Calculated properties

crystal & space group & system & method & result \\
\hline
KTlCu2S2 & P4/nmm, #129 & - & r²SCAN & volumetric mass density 5.71 g/cm3; formation energy with respect to competing phases 89 meV/atom; cohesive energy of the solid 3.31 eV atom⁻¹; electronic DOS g(EF) 0.19 per eV per atom \\
Mn4Pd9O26 & Pnnm, #58 & - & r²SCAN+U & E_f -0.9 eV atom⁻¹ \\
Mn3Sb2O6 & P1, #1 & - & r²SCAN+U & atomic volume 17 A^3/atom \\
Li2MgCl4 & Imma, #74 & - & r²SCAN & atomic volume 20 A^3/atom \\
RbNbTeO6 & P312 & - & r²SCAN+rVV10 & theoretical minimum direct energy gap 2.63 eV \\
Pd2PtCu & Cmmm, #65 & - & r²SCAN & average energy of the filled Cu d states -1.88 eV \\
GdIn & P4/mmm & - & r²SCAN & volumetric mass density 8.40 g/cm3; formation energy with respect to competing phases -60 meV/atom; cohesive energy of the solid 3.82 eV atom⁻¹; electronic DOS g(EF) 0.60 per eV per atom \\
Fe3Be2Ge & P-3m1, #164 & non-spin-polarized & r²SCAN & atomic volume 10 A^3/atom \\
ThZrO4 & C2/c & compare: mixture & RPBE & RPBE equilibrium volume 14.13 A^3/atom; ΔEf (RPBE) -3.435 eV atom⁻¹ \\
Cs2LiAlF6 & P-3m1, #164 & - & HSE & theoretical band-gap energy 9.1 eV \\
K8GdBi & P4/nmm, #129 & - & r²SCAN & atomic volume 66 A^3/atom \\
Ce3Ga2B12 & Cmmm, #65 & - & r²SCAN & atomic volume 12 A^3/atom \\